First-principles data

tetragonal CuCsC$_{2}$ (space group P4/mmm) by HLE16 (remark: doubtful) → hole eff. mass (directional harmonic avg.) 1.391 m₀
tetragonal CdAg$_{2}$GeO$_{4}$ (space group I-4) by BLYP (remark: doubtful: it includes the strain energy of another functional's geometry) → ΔE$_{f}$ -0.95 eV/atom
BaCaZn2Sn2 (space group P-3m1) by HSE06 hybrid DFT → cell volume per atom 28.2 A^3/atom
orthorhombic NiPt$_{2}$Mg (space group Cmmm), [010]–[100] shear strain: +6.75% by DFT (PBEsol) → minimum optical phonon frequency ω$_{min}$ at the Γ point (imaginary modes negative) 64.33 1/cm
hexagonal Al$_{2}$Pd (space group P-62m) by LAK → density of electronic states g(E) within roughly 0.2 eV on either side of the Fermi level 0.319 states/eV per atom
trigonal ordered SnW$_{0.5}$Mo$_{0.5}$S$_{4}$ (space group P3m1) by HSEsol → calculated band gap 0.24 eV
rhombohedral Ag$_{3}$Sc$_{2}$Mg$_{2}$ (space group R-3m) by PET-MAD-S 1.6 (machine-learned potential) → minimum optical phonon frequency ω$_{min}$ at the Γ point (imaginary modes negative) 55.31 1/cm
tetragonal ordered BeSe$_{0.5}$Te$_{0.5}$ (space group I-42d) by PET-OMAD-S (machine-learned potential) → G$_{H}$ 43.33 GPa, Young's modulus (Voigt–Reuss–Hill average) 107.1 GPa, elastic constant C$_{11}$ 108.9 GPa, elastic constant C$_{12}$ 46.42 GPa, elastic constant C$_{13}$ 47.52 GPa, elastic constant C$_{33}$ 108.1 GPa
cubic Ta2CrFe (space group Fm-3m, no. 225), +2% biaxial strain in the (001) plane by PBEsol+DMFT → calculated band gap 0.00 eV
monoclinic ordered SrCaSi$_{0.5}$Ge$_{0.5}$O$_{4}$ (space group C2) by r2SCAN+D3(BJ) → mixing energy relative to Sr$_{4}$SiGeO$_{8}$ and Ca$_{4}$SiGeO$_{8}$ in the F222 structure -2.582 meV per atom
tetragonal PtS, under an applied pressure of 6 GPa by EV93 → calculated lowest direct band-gap energy E$_{dir}$ 0.687 eV; vs experiment: PtS (P42/mmc) at ambient pressure: band gap = 0.64 eV (thermal gap)
tetragonal Cu$_{2}$SrSiS$_{4}$ (space group I-42m), +3.6% biaxial strain parallel to (001), zero out-of-plane strain by HISS (remark: without LO-TO splitting) → highest optical phonon frequency at Γ 517 1/cm